amorphous Al2O3 with 7.2 OH per nm², reaction O-H* + Hf(OtBu)4 → O-Hf(OtBu)3* + tBuOH (Hf(OtBu)4 = tetrakis(tert-butoxo)hafnium), 2.22 nm² cell | HSE06-D3(BJ)//r2SCAN+rVV10 (remark: r2SCAN+rVV10 missed its lab check on barriers; an approximate top, which may be no true saddle; includes a surface proton's move; one patch of a glass that a learned potential made; other bonds change too; the slab has a lower form) | activation barrier (from the adsorbed state) 0.20 eV
interstitial H near the interface of amorphous Al2O3 on amorphous InGa3Zn2O8, 0.1 Å into the amorphous InGa3Zn2O8 from interface 2, bonded to 1 O at charge +1, bonded to 1 Ga + 1 In at charge -1, Fermi level at the VBM of amorphous InGa3Zn2O8, against H2 molecules | HISS (remark: one site in one model; includes a wider rearrangement of the stack; not checked against measurements) | formation energy (charge +1) -4.30 eV
Σ5 (310)[001] symmetric tilt grain boundary in CsCl-type IrAl | DFT-r2SCAN (remark: not checked against measurements) | work of separation 3.67 J/m²
dissociation of adsorbed MoONCl2 into adsorbed MoONCl and Cl on Mo/N-terminated β-Mo2N(001) | rev-vdW-DF2 | Mo-Cl distance in the transition state (breaking bond) 3.25 Å | magnitude of the transition state's imaginary frequency (rigid slab) 75 cm-1 | net Bader charge on the adsorbate in the transition state -1.74 e | zero-point correction to the forward barrier -0.01 eV